First-principles data

crystal & symmetry & case & functional & remark & result \\
\hline
2×1-reconstructed Si(100) with both atoms of each dimer terminated by one H apiece & - & reaction Si-H* + Hf(NMe2)4 → Si-Hf(NMe2)3* + HNMe2 (Hf(NMe2)4 = tetrakis(dimethylamido)hafnium) at a full inhibitor layer of butylphosphonic acid (bound by BuPO3H2 + H* → PC4H10O3* + H2; 5.1 per nm²), less one molecule per cell,, 1.18 nm² cell & HSE06-D3(BJ)//r2SCAN+rVV10 & not checked against measurements; a structure isn't fully relaxed; a surface atom is drawn up, over an unknown barrier; from a constrained structure, not a true saddle; its electronic state is in doubt; other bonds change too & saddle-point energy relative to the isolated reactants 6.86 eV; activation barrier from the adsorbed state 7.56 eV \\
CHCCCHCHC* → CCHCHC* + CHC* on Ir(211) precovered with 5.5 O atoms/nm² & - & 1.09 nm² cell & optB88-vdW//rev-vdW-DF2 & the same calculation in rev-vdW-DF2 missed its lab check on clean surfaces' barriers; the barrier may be far too high, as the top wasn't joined to the reactant; no saddle, as the path falls straight to the products & ΔE$_{max}$ of the proposed path vs. adsorbed reactant 1.36 eV; energy of the highest point on the proposed reaction path with respect to the isolated adsorbed products 1.84 eV \\
amorphous Si$_2$N$_2$O terminated with 1.7 NH$_2$, 3.4 OH and 3.4 NH groups per nm² & - & etch step (*NH)2(*O)SiF + HF(g) + H2O(g) → (*NH)2SiF2 + *OH + H2O(g) (HF breaking the Si-O back bond, with H2O as the proton's relay), at the Si that starts bonded to F at 1.59, O at 1.64, N at 1.69 and N at 1.71 Å, whose 1.64 Å bond breaks, 1.18 nm² cell & transition-state theory on r2SCAN+rVV10 & this method missed its lab check on barriers; a lower path may exist; its edge-sharing tetrahedra may be unusually reactive; one patch of a glass that a learned potential made; one site of one small amorphous model; the surface is metastable, as it has a lower form & log base 10 of the per-second reaction rate constant of the adsorbed species at 25 °C -19.9; log base 10 of the per-second reaction rate constant of the adsorbed species at 250 °C -6.4; log base 10 of the per-second reaction rate constant of the adsorbed species at 600 °C 0.7 \\
amorphous HfO$_2$ surface with an OH density of 6.7 nm⁻² & - & dimethylbis(methylcyclopentadienyl)hafnium adsorbed on a full inhibitor layer of acetic acid (bound by AcOH + OH* → C2H3O2* + H2O; 6.7 per nm²), less one molecule per cell,, 1.19 nm² cell & optB88-vdW//r2SCAN+rVV10 & not checked against measurements; one patch of a glass that a learned potential made & molecular adsorption energy (negative if bound) -1.04 eV \\
the aqueous cleavage of the Ge-Ge bond of GeH(GeH3)(OH)-GeH3 (a cluster model of germanium) by F⁻ & - & 3 further explicit waters, etchant at 1 mol/L, an alternative to the lowest path found, associative path & PBE0-D3(BJ)/SMD//B3LYP-D4 & this method missed its lab check; rough, as a constrained structure stands in for a saddle; ωB97M-V's barriers for Ge and SiGe are far above those from measured etch rates & ΔG‡ at 25 °C (maximum rise in G from the reactants or any prior minimum) 124.6 kJ/mol \\
a-SiCN:H (39 at.% H, Si$_{36}$N$_{22}$C$_{28}$H$_{54}$) & - & reaction Si-C + NH3 → Si-NH2 + H-C of one molecule with one Si-C bond, at one 1.92 Å bond picked for a low transition state, with the attacked Si bonded to 2 N and 2 C, and the leaving C to 1 H and 3 Si at angles of 93°, 102° and 146° to the bond, with the molecule beside it, before it reacts & r2SCAN+rVV10 & the glass is a bond-switching model & partial charge of the attacked silicon from Bader analysis 2.87 e; atoms-in-molecules (AIM) net charge of the leaving carbon -2.10 e; net Bader charge on the reacting molecule's N -1.19 e; q$_{Bader}$(transferred H) 0.40 e \\
(0001)-oriented α-Al$_2$O$_3$ with a hydroxylated surface (15.3 bridging OH sites/nm²) & - & ordered monolayer of the silanetriol C12H12O3Si (O-H* + R-Si(OH)3 → O-Si(OH)2R* + H2O, R = biphenyl-4-yl), 3.41 molecules per nm², 2 per cell & rev-vdW-DF2 & this kind of calculation missed its lab check; the silanes aren't cross-linked & monolayer height, measured from the uncoated surface's highest atom to the molecules' highest atom with H omitted 9.0 Å \\
post-reactive complex for Rh(CH$_2$CHCH$_2$)$_3$ + AlH$_3$ → RhH(CH$_2$CHCH$_2$)$_2$ + AlH$_2$(CH$_2$CHCH$_2$) (ligand exchange, gas phase) & - & singlet & ωB97M-V//ωB97X-D3(BJ) & not checked against measurements & ΔH_298 with respect to the isolated reactants -155.2 kJ/mol \\
4H-SiC:As (P63mc, [As] = 1.3×10²¹ cm⁻³, 2.78% of C sites) & - & periodic array of neutral dopants, site beside 4 Si (hexagonal), at the undoped r2SCAN lattice, site symmetry 3m, no spin-orbit coupling & TASK on r2SCAN geometries & not checked against measurements; another form is close in energy, and other methods may prefer it & shift of the lowest split CBM level upon doping -0.193 eV; unfolding weight of the lowest-energy CBM sublevel 88 %; change in energy on doping of the second-lowest level arising from the conduction band edge splitting 0.075 eV; spectral weight carried by the second-lowest level arising from the conduction-band-edge splitting 8 % \\
bare (111) face of copper & - & reaction Hf(OtBu)4 → C16H35HfO4* + H* (by C-H scission; Hf(OtBu)4 = tetrakis(tert-butoxo)hafnium) at a full inhibitor layer of ethanol (bound by EtOH → C2H5O* + ½ H2; 4.7 per nm²), 1.48 nm² cell & rev-vdW-DF2//r2SCAN+rVV10 & not checked against measurements; an unconfirmed saddle; the inhibitors move aside, over an unknown barrier & saddle-point energy relative to the isolated reactants 1.17 eV; activation barrier from the adsorbed state 1.90 eV; ΔE$_{TS}$ = E$_{TS}$(with inhibitor) − E$_{TS}$(without inhibitor), best site on each surface 0.70 eV \\
gaseous WCl4⁺ & - & doublet, cation of: tungsten tetrachloride & ωB97X-D3(BJ) & - & net Hirshfeld charge on the W atom 0.66 e; Hirshfeld partial charge on each chlorine atom 0.08 e; Hirshfeld spin density on W 0.71; Hirshfeld spin on each Cl 0.07 \\
HF(ads) on clean Nb(110) & - & coverage 0.81 per nm², intact & r2SCAN+rVV10 & at best metastable, as a reacted form is lower in r2SCAN+rVV10 & adsorbate net charge from Bader analysis -0.18 e; adsorption-induced work function change 0.00 eV \\
a-Ga-Zn-O (Ga:Zn = 2:1) containing an H_i defect & - & 168-atom sample no. 6, Fermi level at the conduction band minimum, against ½H2 & r²SCAN & a learned potential made the glass; the activation energy is too high, to judge by measurements & E$_f$ + E$_m$ (lowest formation energy, long-range migration barrier), q = +1 0.86 eV \\
bare (110) face of molybdenum & - & MoOCl4 adsorbed on a full inhibitor layer of butylphosphonic acid (bound by BuPO3H2 → PC4H10O3* + ½ H2; 5.9 per nm²), less one molecule per cell,, 1.54 nm² cell, gas at 10 Pa & transition-state theory on r2SCAN+rVV10 & not checked against measurements; each molecule is taken to wait as the bound ion; the adsorbed precursor is ionized, so this holds only at about one per cell; the reference layer relaxed to a lower form; with estimated vibrations & log10 of the equilibrium site occupancy (fraction of sites) by the intact molecule at 400 °C, neglecting reactions 0.0 \\
(323) twin boundary in θ-CuAl2 & - & - & r²SCAN & may include another fault beside the boundary & d$_{min}$(Al-Al) 2.60 Å; smallest distance between an aluminum atom and any copper atom 2.43 Å; d$_{min}$(Cu-Cu) 2.39 Å \\
NH$_2$/NH-terminated β-Si$_3$N$_4$(0001) (6.0 NH$_2$ nm⁻², 6.0 NH nm⁻²) & - & band of the symmetric C-H stretch of CH3 bonded to O (3 modes per cell) at the reacting site after the step N-H* + Hf(OMe)4 → N-Hf(OMe)3* + MeOH, 1.5 nm² cell & r2SCAN+rVV10 & the product may have lower forms & average length of the bonds undergoing the stretching vibration 1.102 Å; Cartesian spring constant between the bonded atoms along the internuclear axis 27.0 eV/Å² \\
Pca2_1 HfO$_2$(111) ferroelectric capacitor with V-terminated VN(111) electrodes under short-circuit boundary conditions & - & 6 cation planes thick, rock-salt VN strained to fit the film, abrupt single-domain model, polarization counted from cubic fluorite & spin-polarized r2SCAN+rVV10 on geometries relaxed without spin & the same calculation in HSE06 missed its lab check; the electrode is strained by up to 7.3%; an electrode reconstructed & electron injection barrier at the electrode from which the polarization points away 1.31 eV; electron barrier height for polarization directed toward the interface 1.52 eV; E$_F$ − E$_V$ at the interface that the polarisation points away from 3.65 eV; hole barrier Φ$_h$ at the interface with positive bound polarization charge 3.44 eV \\
La,Al-codoped t-HfO$_2$ (P42/nmc) with 6.25% La and 6.25% Al on the cation sublattice and 3.12% of O sites vacant for charge compensation & - & stress-free, one quasi-random Hf28La2Al2O62 cell & DFT-LDA & not checked against measurements; the tetragonal cell is distorted, and is tetragonal only on average & mean optical dielectric constant 5.06 \\
the reaction CHC* → C2* + H* on Rh(211) & - & - & rev-vdW-DF2 & not checked against measurements & reaction energy with each species adsorbed separately 0.39 eV \\
isolated slab with 6 metal-atom layers built from bulk P42/nmc ZrO$_2$ in the (001) orientation & - & indexed on a 3.6 × 3.6 × 5.2 Å cell, with 1 HF taken up on each face per 26 Å² cell & HSE06 on r2SCAN+rVV10 geometries & not checked against measurements & bulk energy of the parent phase with respect to monoclinic P21/c bulk 95.3 meV per cation \\
vapor-phase ligand metathesis of Co(CH$_2$CHCH$_2$)(CO)$_3$ with SiH$_2$Cl$_2$ giving CoH(CO)$_3$ and SiHCl$_2$CH$_2$CHCH$_2$ & - & - & ωB97M-V//ωB97X-D3(BJ) & not checked against measurements & molar reaction enthalpy Δ$_r$H at T = 298 K 46.5 kJ/mol; free enthalpy of reaction Δ$_r$G at 100 °C and 1 bar 33.5 kJ/mol; free enthalpy of reaction Δ$_r$G at 200 °C and 1 bar 30.2 kJ/mol; free enthalpy of reaction Δ$_r$G at 300 °C and 1 bar 27.0 kJ/mol; free enthalpy of reaction Δ$_r$G at 400 °C and 1 bar 23.7 kJ/mol \\
amorphous In-Ga-Zn oxide (In:Ga:Zn = 1:1:4) & - & In atom (bonded to 6 O; 3.97 Å from the defect) at interstitial H (charge -1; as a hydroxyl; nearest metals Ga at 2.5 Å, Zn at 2.7 Å, In at 2.8 Å, Ga at 3.4 Å and Zn at 3.6 Å) & r²SCAN & not checked against measurements; a learned potential made the glass; metals trap two of the electrons, and in HSE06 such forms are almost never as stable as charge +1; includes a lasting rearrangement of the glass; without the cell's charged background, about 0.2 eV higher per unit of positive charge; with the core hole its sign may differ & ΔE$_B$(In 1s, initial state) with respect to the pristine-film In average -0.39 eV; defect-induced initial-state shift in the In 1s binding energy of the same atom -0.29 eV \\
a-In–Ga–Zn–O with cation ratio In:Ga:Zn = 2:2:1 & - & O atom (bonded to 2 In and 1 Ga; 3.04 Å from the defect) at interstitial H (charge -1; as H on metal; nearest metals In at 2.0 Å, Ga at 2.1 Å, In at 2.2 Å, Ga at 2.6 Å and Ga at 3.0 Å) & r²SCAN & such values missed their lab check; a learned potential made the glass; usually not the lowest form at this charge & NQCC C_Q for ¹⁷O 5.44 MHz; electric-field-gradient (EFG) asymmetry η 0.56 \\
rutile GeO$_2$ & #136 & arsenic dopant on a germanium site (As$_{Ge}$), charge +1 & r²SCAN & - & on-site spring constant k$_{min}$ of arsenic in the most compliant direction 28.0 eV/Å²; intermediate principal on-site spring constant k$_{mid}$ of arsenic 31.5 eV/Å²; As self-force constant along the stiffest principal axis 44.4 eV/Å² \\